Computed values

HSE12+SOC run on Li-Mg-Rh-Zn compound LiMg3Rh4Zn4 (space group Cm) finished: computed band gap = 0.00 eV
PBEsol+D3(BJ) run on strontium germanide (SrGe2) (space group R-3m), (11-20) surface plane, 6.2 Å film (remark: doubtful: it includes the strain energy of another functional's geometry) finished: surface energy = 0.97 J/m2
r2SCAN run on In3NPSb (space group Cm) finished: lattice constant a = 13.59 Å, lattice constant b = 4.050 Å, lattice constant c = 11.71 Å
HSE06 run on Rh-Co compound Rh4Co5 (space group I4/mmm), (110) surface plane, 10.8 Å film finished: computed band gap = 0.00 eV
HSE06 run on ZrTi2SnSe8, neutral Se vacancy (next to 1 Sn and 2 Ti) in a sheet, 24-atom cell finished: computed widest gap near the Fermi level = 0.924 eV, computed gap between filled and empty levels = 0.924 eV
r2SCAN run on Fe-Ir compound FeIr3 (space group Pm-3m), Pt-on-Ir substitution (Pt_Ir), 4.17% Pt (remark: doubtful) finished: net spin moment of the cell = 30.34 μB, largest spin moment on one atom = 3.307 μB
PBEsol run on Nb-Pt-Ni compound NbPt6Ni2, (100)-oriented film, about 11 Å thick (on the ordered crystal's own axes), with Pd for the outermost Pt finished: work function = 4.99 eV
HSE06 run on Mg-Ir-Rh-Al compound MgIrRhAl (space group F-43m), neutral Al-site vacancy (V_Al), 32-atom cell, from the pure elements (remark: doubtful: it includes the strain energy of another functional's geometry) finished: formation energy = 5.96 eV